Computed values

crystal; system; method; remark; uptake rate ratio, Ru(0001) versus fluorinated HfO₂ (log10), at 150 °C; uptake rate ratio, Ru(0001) versus fluorinated HfO₂ (log10), at 250 °C; uptake rate ratio, Ru(0001) versus fluorinated HfO₂ (log10), at 350 °C
bare Ru(0001) versus amorphous HfO2 with 6.7 F per nm²; initial uptake of tricarbonyl(trimethylenemethane)ruthenium with no inhibitor, precursor at 10 Pa; transition-state theory on optB88-vdW//r²SCAN+rVV10 (no better than guessing on published processes); "r2SCAN+rVV10 missed its lab check on sticking probabilities; first steps on ideal surfaces, not a film's selectivity; one patch of a glass that a learned potential made; the slab has a lower form; this approach missed its lab check on selectivity; uptake on Ru(0001) may be too high"; 12.9; 11.3; 10.3